First-principles data

## SrH2PbO2BrCl (Cm), +1% uniaxial strain along [100]
PET-OMat-S (machine-learned potential) results
E_strained − E_unstrained: 0.147 meV atom⁻¹
stress along the uniaxial loading direction (positive for tension): 0.225 GPa

## Ir3CaB (Pm-3m)
SevenNet-l3i5 (machine-learned potential) results
B0: 179 GPa

## NaYSSe (R3m)
TPSS results
conduction-band effective mass: 0.53 m₀

## ordered In0.8Al0.2As0.8Sb0.2 (R3m)
HSE06 results
conduction-band effective mass: 0.03 m₀

## xenon difluoride (I4/mmm), at 6 GPa
DSH+SOC results
calculated VBM–CBM gap: 5.53 eV

## MgCaC3 (Pmn21)
DD-PBE0 results
calculated VBM–CBM gap: 2.18 eV

## Ge6Se5Te (C2/m)
PBEsol results
lowest Γ-point phonon frequency excluding acoustic modes (imaginary reported as negative): -82.72 cm⁻¹

## Ga4SrSe7 (C2/c)
PBEsol results
remark: doubtful
⟨ε∞⟩: 7.027
orientationally averaged refractive index in the long-wavelength limit: 2.651

## Cu4BP (P4/mmm), on the lattice of Ni4BP
SCAN results
calculated VBM–CBM gap: 0.00 eV

## Ag2LiSbS4 (I-4), +1% uniaxial strain along [110]
PBEsol results
remark: without LO-TO splitting
highest phonon wavenumber at q = 0 (without LO–TO splitting): 368 cm⁻¹

## ordered SnMoS0.5Se3.5 (P3m1)
r2SCAN+rVV10 results
crystallographic density Dx: 6.179 g/cm³
mean nearest-neighbor separation: 2.615 Å
unit-cell parameter a: 3.516 Å
lattice parameter c: 25.46 Å
average nearest-neighbor distance at the 6-coordinate Sn site: 2.678 Å

## NbYN2 (R-3m)
optB88-vdW results
formation energy: -1.66 eV/atom

## vanadium dioxide(R)
PBEsol results
remark: without LO-TO splitting
highest phonon wavenumber at q = 0 (without LO–TO splitting): 696 cm⁻¹
expt.: VO2 (low-temperature phase, P21/c): highest zone-centre phonon 710 cm⁻¹ (infrared-active, E perpendicular to a_m, infrared spectroscopy)

## Cu8Ag (I4/mmm), +2.4% biaxial strain in the (001) plane
WC results
calculated VBM–CBM gap: 0.00 eV

## HgZnBeTe3 (Cc)
DD-RSH-CAM+SOC results
calculated lowest direct band-gap energy E_dir: 1.842 eV

## Cd2SnRb2Te4 (C2/m)
HSEsol results
conduction-band effective mass: 0.33 m₀

## TiAlCo4 (F-43m)
PBEsol results
remark: without LO-TO splitting
highest phonon wavenumber at q = 0 (without LO–TO splitting): 419 cm⁻¹

## AgRuBa2C (P4/mmm)
rSCAN results
remark: doubtful
DOS near EF (about ±0.2 eV): 0.555 states/eV per atom

## ordered In0.5Al0.5BAs2 (Pmm2)
r²SCAN results
lowest Γ-point phonon frequency excluding acoustic modes (imaginary reported as negative): 66.71 cm⁻¹
average κL at 300 K: 24.95 W/m-K
average lattice thermal conductivity of the isotopically pure crystal at 300 K: 25.33 W/m-K

## Ge4C (R3m)
optPBE-vdW results
DOS near EF (about ±0.2 eV): 0.115 states/eV per atom

## GaPt2Zr2P (I-42d)
r2SCAN+rVV10 results
volume per atom: 19.0 Å^3/atom

## silver gallium telluride (P3m1)
r2SCAN+rVV10 results
remark: without LO-TO splitting
highest phonon wavenumber at q = 0 (without LO–TO splitting): 231 cm⁻¹

## PuCl3 (P63/m), +1.5% biaxial strain in the (0001) plane
r²SCAN results
total magnetic moment per atom: 1.25 Bohr magnetons per atom

## ScInAl2N4 (R3m)
PBEsol results
conduction-band effective mass: 0.57 m₀

## ordered Ba0.5Sr0.5F (R-3m), +1.5% biaxial strain in the (0001) plane
PBEsol results
calculated VBM–CBM gap: 0.00 eV

## Y8Ru2CoNi (P422)
WC results
DOS near EF (about ±0.4 eV): 1.097 states/eV per atom

## ordered ScTe0.5S0.5 (P63/mmc), -3.6% biaxial strain in the (0001) plane
LDA results
DOS near EF (about ±0.2 eV): 0.258 states/eV per atom
E_strained − E_unstrained: 26.96 meV atom⁻¹
mean in-plane normal stress in the tension-positive convention: -6.114 GPa

## Cd2ZnGe3As6 (C2)
PET-MAD-S 1.6 (machine-learned potential) results
volume per atom: 24.5 Å^3/atom

## B2 RuTi (Pm-3m), -3% uniaxial strain along [111]
WC results
calculated VBM–CBM gap: 0.00 eV
expt.: unstrained RuTi (B2, Pm-3m): band gap 0 eV (a metal, no gap)

## dipotassium diselenide (Immm)
GW (G0W0 from PBEsol) results
calculated VBM–CBM gap: 2.95 eV

## SnCdMgSeS2 (Cm)
PBEsol results
calculated VBM–CBM gap: 0.31 eV

## Zn2BeO3 (Imm2)
MACE-MPA-0+D3(BJ) (machine-learned potential) results
volume per atom: 10.1 Å^3/atom